Simulation summary

| formula | space group | functional | energy of formation [eV per atom] |
|---|---|---|---|
| monoclinic Rb₂BaUSe₄ | #10 | r²SCAN+rVV10 | -1.77 |
| monoclinic Ca₄MgRu | #15 | DFT-r2SCAN | 0.04 |
| orthorhombic BaAgSn₂ | #63 | DFT-r2SCAN | -0.53 |
| tetragonal CsRbSrF₄ | #107 | DFT-r2SCAN | -3.41 |
| SrCuAs2O7 | P21/c | r²SCAN+U | -1.82 |
| orthorhombic NiMoO(PO₄)₂ | #62 | r²SCAN+U | -2.06 |
| monoclinic K₂Fe₃(P₂O₇)₂·2H₂O | #14 | r²SCAN+U | -2.10 |
| monoclinic CsNpBS₄ | #11 | DFT-r2SCAN | -1.38 |
| triclinic Ba₂As₂TeO₉ | #2 | DFT-r2SCAN | -2.03 |
| tetragonal CsRb₂CuO₂ | #139 | r²SCAN+rVV10 | -1.15 |
| monoclinic YHfPt₂ | #11 | DFT-r2SCAN | -1.22 |
| Sc8C4O | R-3m | DFT-r2SCAN | -1.04 |
| RhO(PO4) | C2/c | DFT-r2SCAN | -1.42 |
| monoclinic Hg₂TcI₈ | #12 | r²SCAN+rVV10 | -0.23 |
| tetragonal SrFeCl₄ | #98 | r²SCAN+U+rVV10 | -1.96 |
| cubic Ba₆Sr₂Pt | #225 | DFT-r2SCAN | -0.26 |
| tetragonal AgGaGeTe₄ | #82 | r²SCAN+rVV10 | -0.20 |
| monoclinic Ba₈RhAu₂ | #12 | r²SCAN+rVV10 | -0.34 |
| spinel MgAl₂S₄ | - | DFT-r2SCAN | -1.38 |
| orthorhombic LaMgAl | #74 | DFT-r2SCAN | -0.35 |
| rhombohedral InHf₄Te₈ | #166 | r²SCAN+rVV10 | -0.86 |
| tetragonal YHf₄Zn₅ | #123 | DFT-r2SCAN | -0.25 |
| simple cubic Bi | #221 | r²SCAN+rVV10 | 0.05 |
| triclinic V(SO₄)F | #2 | r²SCAN+U | -2.12 |
| Rb3K3HgBr8 | R-3m | r²SCAN+rVV10 | -1.68 |
| monoclinic W₄Al₁₇ | #15 | DFT-r2SCAN | -0.18 |
| rhombohedral CaYAsSe | #160 | r²SCAN+rVV10 | -2.00 |
| tetragonal CuRu₂O₆ | #136 | r²SCAN+U | -1.06 |
| tetragonal Co₂ZrGe₄O₁₂ | #125 | r²SCAN+U | -2.11 |
| Sc2HfCu4Ge4 | Immm | DFT-r2SCAN | -0.55 |
| CsThBr5 | C2/c | r²SCAN+rVV10 | -1.97 |
| monoclinic MnCoC | #14 | DFT-r2SCAN | 0.09 |